Simulation summary

reaction Rh(EtCp)(chd)* → Rh(cyclo[CH2CHCHCHCHCH])(EtCp)* + H* on Rh(211) precovered with 7.3 CO per nm², 1.78 nm² cell, chd: 1,3-cyclohexadiene by rev-vdW-DF2 (remark: this method missed its lab check on clean surfaces' barriers; the barrier may be far too high, as the path may not begin at the reactant's lowest pose; the barrier may be too low, as DFT didn't follow the whole path) -> barrier height from the adsorbed reactant to the transition state 1.74 eV, TS energy vs. gas-phase reactant -0.97 eV
Li atom occupying an Ta site in amorphous Ta50N32O18, mean of the per-site values by RPBE on r²SCAN geometries (remark: not checked against measurements; a learned potential made the glass; other atoms move most in some hops; sites were chosen for an easy hop of the host's atom) -> E_m (hop into adjacent Ta vacancy) 0.23 eV
amorphous indium gallium oxide with an atomic In:Ga ratio of 2:1, O atom (neighbours Ga at 1.83 Å (which has 3 O), Ga at 1.95 Å (5 O), In at 2.23 Å (6 O); 2.86 Å from the defect) at an O vacancy (charge +1; the missing O was bonded to 2 In and 1 Ga; nearest metals Ga at 1.8 Å, In at 2.1 Å, In at 2.3 Å, In at 3.2 Å and Ga at 3.3 Å) by r²SCAN (remark: not checked against measurements; a learned potential made the glass; the structure isn't a minimum in HSE06; it may ionize in a larger cell; this form is never the stable one in HSE06) -> Fermi contact coupling A_iso of ¹⁷O -63.6 MHz, smallest-magnitude ¹⁷O A-tensor principal component -53.0 MHz, ¹⁷O HFC tensor principal value of intermediate magnitude -53.3 MHz, ¹⁷O hyperfine principal value (largest in magnitude) -84.4 MHz
gas-phase ion-pair formation e⁻ + CoCp(CO)(SMe2) → CoCp(CO)⁻ + Me2S⁺ + e⁻ by ωB97M-V//ωB97X-D3(BJ) (remark: not checked against measurements; the double hybrid and the other functionals disagree; a ground state's spin is unsure; spin-contaminated) -> 0 K thermochemical limit for the reaction 8.33 eV
amorphous HfO2 with 6.7 F per nm², Cl atom (bonded to Ta, and to Hf of the surface; one of 2 alike) of intact adsorbed TaCl5, coverage 0.84 per nm² by r²SCAN ΔSCF on r²SCAN+rVV10 geometries (remark: its lab check passed, but had no case like this; one small patch, and a learned potential made the glass; the surface is metastable, as it has a lower form) -> Cl 2p3/2 BE (vs. E_vac of the adsorbate-free surface, one-point calibration to experiment) 205.33 eV
bixbyite Y2O3, substitutional Zr impurity at the Y site, -1 charge state, on the yttrium site with 6 oxygen neighbors between 2.25 and 2.33 Å by r²SCAN (remark: such values missed their lab check) -> initial-state O 1s core-level binding energy shift relative to the pristine crystal, averaged over 2 atoms at 2.1 Å from the defect center (lower value of 2 inequivalent site types at that distance) -0.06 eV, initial-state ΔE_B(O 1s) w.r.t. perfect crystal (one atom at r = 2.1 Å from defect center, higher-valued of 2 site types at this r) 0.02 eV, O 1s initial-state CLS (binding-energy scale, perfect-crystal reference) of one atom at a distance of 2.2 Å from the defect centre 0.03 eV, O 1s initial-state CLS (binding-energy scale, perfect-crystal reference) of one atom at a distance of 2.3 Å from the defect centre -0.16 eV, O 1s initial-state CLS (binding-energy scale, perfect-crystal reference) of one atom at a distance of 2.7 Å from the defect centre -0.59 eV, O 1s initial-state CLS (binding-energy scale, perfect-crystal reference) of one atom at a distance of 4.0 Å from the defect centre -0.33 eV
cleavage of the Al–N bond by aqueous HF2⁻ in the AlF2(H2O)-NHAl(OH)2(H2O) cluster model of AlN, microsolvated by 3 extra waters, 1 mol/L etchant, metal binds the entering ligand first by B3LYP-D4/C-PCM (remark: this method missed its lab check; the metal has fewer neighbors than in many solids, so may react far more easily than its film; the metal may hold too few waters; ωB97M-V's barriers on metals are below measured ones; forms with a further bridge, which can be much lower, were left out) -> Gibbs free energy at 25 °C of the upper point relative to the lower point (points taken from the ωB97M-V barrier) 39.1 kJ/mol
dissociation of adsorbed SiH3N(CH3)2 into SiH2N(CH3)2* and H* on the Ru/Si-terminated (110) surface of CsCl-type RuSi at an extra Si precoverage of 14.4 nm⁻², cell cross-section 0.97 nm^2 by rev-vdW-DF2 (remark: this method missed its lab check on clean surfaces' barriers; the surface itself rearranges) -> barrier height from the adsorbed reactant to the transition state 0.84 eV, TS energy vs. gas-phase reactant 0.16 eV
adsorbate-free Co(0001), C atom (in CH3; bonded to 3 H, and to 3 Co of the surface) of the adsorbed product of the step GaMe3 → GaMe2* + Me*, at a coverage of 1.19/nm² by PBEsol ΔSCF on r²SCAN+rVV10 geometries (remark: its lab check passed, but had no case like this; the product may have lower forms) -> BE(C 1s) relative to the Fermi edge with single-line experimental calibration 283.93 eV
bilayer of GaSe-type Ga2SSe (S-Ga-Ga-Se from the bottom) on SnS2 in AbC AccA stacking, stacking sequence read from the bottom up, capital letters denote anions, lattice-matched by strain by HSE06-D3(BJ) on r²SCAN+rVV10 geometries (remark: not checked against measurements) -> electrostatic potential jump from the vacuum below to the vacuum above 232.1 mV
amorphous In-Ga-Zn-O (In:Ga:Zn = 2:1:3), O atom (bonded to 2 In and 2 Zn; 3.37 Å from the defect) at an O vacancy holding one H (charge -1; as H on metal; the missing O was bonded to 3 In; nearest metals In at 2.1 Å, In at 2.6 Å, In at 2.6 Å, Ga at 2.6 Å and Ga at 3.1 Å) by LAK on r²SCAN geometries (remark: such values missed their lab check; a learned potential made the glass; the structure isn't a minimum in HSE06; it may ionize in a larger cell; metals trap two of the electrons, and in HSE06 such forms are almost never as stable as charge +1) -> ¹⁷O quadrupolar coupling constant C_Q -1.78 MHz
a 2-atom Ta cluster on α-cristobalite SiO2(101) with 2.4 OSiMe3 and 2.4 OH per nm², lowest form found, unreacted with the surface by r²SCAN+rVV10 (remark: this method missed its lab check; may include a change of the surface itself; an atom lies within the surface; rests on an intact structure that is metastable against reacting with the surface; the flat form isn't level) -> excess energy per atom relative to the bulk metal 5.16 eV, binding energy per atom relative to free atoms (positive = bound) 3.15 eV
one Se atom on free-standing monolayer 1H-WS2 with two S vacancies, one in each face and as close as they can be by transition-state theory on RPBE-D3(0) on r²SCAN+rVV10 geometries (remark: not checked against measurements; bonds of the sheet break open; assumes that the spin changes freely; rough, by a factor of ten or more; no tunnelling) -> log10 of the hopping rate in 1/s over the barrier through the sheet, from the landing position at 25 °C -63.2, log10 of the hopping rate in 1/s over the barrier through the sheet, from the landing position at 400 °C -21.0
amorphous In-Ga-Zn oxide (In:Ga:Zn = 1:1:2), Ga atom (bonded to 4 O; 3.60 Å from the defect) at an O vacancy with one H 4.8 Å away (charge -1; as H on metal; the missing O was bonded to 1 In and 2 Zn; the metals nearest to the vacant site are In at 1.4 Å, Zn at 2.0 Å, Zn at 2.5 Å, Zn at 3.1 Å and Zn at 3.3 Å) by LAK on r²SCAN geometries (remark: such values missed their lab check; a learned potential made the glass; metals trap two of the electrons, and in HSE06 such forms are almost never as stable as charge +1) -> ⁷¹Ga NMR quadrupolar coupling parameter C_Q 27.0 MHz
SiH3SiH2SiH2 adsorbed on Si-terminated CoSi2(111) precovered with 9.0 Cl per nm², 1.12 nm² cell by rev-vdW-DF2 (remark: this method missed its lab check on clean surfaces; the surface itself rearranges; the layer rearranges into a higher form than its reference, and a lower one may exist; may include a further rebuilding of the surface) -> reaction energy of formation from gaseous SiH4 and gaseous H2 0.42 eV
rupture of the Si–N linkage of Si(CH3)(NH2)2-NHSiH3 (a molecular model of SiCN) on attack by HF together with HCl in water, explicit solvation by 3 extra waters, 1 molar etchant in preassociated form, associative channel by ωB97M-V/SMD//B3LYP-D4 (remark: this method missed its lab check) -> Gibbs free energy of the reactant complex relative to the separated reactants at 25 °C -37.5 kJ/mol, ΔG of TS1 for Si-F bond formation at 25 °C with respect to the separate reactants -26.7 kJ/mol, free-energy difference at 25 °C (first intermediate, an adduct, minus separated reactants) -107.9 kJ/mol, ΔG(IM2) relative to isolated reactants (adduct, T = 25 °C) -49.9 kJ/mol, Int3 adduct free energy vs. free reactants (25 °C) -89.3 kJ/mol, relative Gibbs energy of the post-reaction complex (25 °C, separated reactants as zero) -143.4 kJ/mol
Li-Ga co-doped wurtzite ZnO with 16.7% Li and 16.7% Ga on the cation sites, stress-free, one Zn32Li8Ga8O48 SQS, most favourable unconstrained ferroelectric reversal path identified in a cell of 48 f.u. by r²SCAN+rVV10 -> volume per cation site (TS) 23.24 Å^3, transition-state c/a ratio 1.597, calculated bandgap energy (at the transition state) 1.14 eV
α-Ga2O3, substitutional Hf impurity at the Ga site, charge state +1 by HSE06 (partly with r²SCAN force constants) + T-matrix (remark: not checked against measurements; the defect's scattering is probably a little low; a charged defect's resonance can depend on the cell's size) -> lowest resonant phonon-scattering frequency, sharp or broad, from the scattering phase shifts 3.2 THz
amorphous gallium zinc oxide with an atomic Ga:Zn ratio of 5:1, O atom (neighbours Ga at 1.82 Å (which has 4 O), Ga at 1.83 Å (4 O), Zn at 2.11 Å (5 O); 2.65 Å from the defect) at an O vacancy (charge +2; the missing O was bonded to 3 Ga; nearest metals Ga at 2.3 Å, Ga at 2.3 Å, Ga at 2.6 Å, Ga at 2.8 Å and Ga at 3.5 Å), spectrum broadened by 1 eV, photon energies calibrated using the experimental ZnO peak by LAK with a full core hole on r²SCAN geometries (remark: not checked against measurements; a learned potential made the glass) -> O K-edge XAS peak cross-section (1st of 2 peaks) 0.97 Mb, absolute height of the 2nd of 2 peaks in the oxygen K-edge absorption spectrum 0.53 Mb
surface reaction HCOOH(ads) → HCO(ads) + OH(ads) on C2H5-covered Ru(0001) (4.9 C2H5 per nm²), cell cross-section 1.02 nm^2 by harmonic transition-state theory on RPBE//rev-vdW-DF2 (remark: the layer has a lower arrangement that the search missed; the search may have missed a lower arrangement of the layer; any barrier to entering the layer is left out) -> base-10 logarithm of the reaction probability per incident gas molecule at 300 °C, if not blocked by the layer -13.9
Al(CH3)2Cl adsorbed on Al/Ni-terminated NiAl(110) precovered with 3.7 (Cp) per nm², 1.64 nm² cell by RPBE//rev-vdW-DF2 (remark: the same calculation in rev-vdW-DF2 missed its lab check on clean surfaces) -> energy of adsorption (negative = exothermic) 0.08 eV
amorphous-phase GeSe, reaction Ge-Ge + H2 → Ge-H + H-Ge of one molecule with one Ge-Ge bond, at one 2.5 Å bond picked for a low product, with the attacked Ge bonded to 3 Se and 1 Ge, and the leaving Ge to 4 Ge at angles of 82°, 107° and 112° to the bond by transition-state theory on r²SCAN+rVV10 (remark: not checked against measurements; a learned potential made the glass; may be several orders of magnitude too high; no tunnelling or back reaction) -> log₁₀ of the elementary-step rate constant in s⁻¹ once the molecule has reached the bond, at 25 °C -12.1, common logarithm of the rate per bond in s⁻¹ at sorption equilibrium with 1 bar of gas at 25 °C -25.1
A-type La2O3, N-Si pair (N_O–Si_La), charge -1, spin 1/2, on the O site with 4 La at a mean 2.39 Å, about C1 symmetry, nucleus: O with 4 La at 2.32 to 2.42 Å, 4.61 Å from the atom with the most spin by r²SCAN on HSE06 geometries (remark: this charge is never the stable one; the cell is far too small for this state) -> ¹⁷O quadrupole coupling constant 0.86 MHz, Voronoi spin population of the atom 0.074 electrons
Y atom occupying an Ru site in amorphous Ru50Zr50, mean of the per-site values by PBEsol on r²SCAN geometries (remark: not checked against measurements; a learned potential made the glass; some hops differ from the host atom's; only 2 sites gave a value; sites were chosen for an easy hop of the host's atom) -> vacancy binding energy, E_b, with a neighbouring Ru vacancy (positive if attractive) -0.02 eV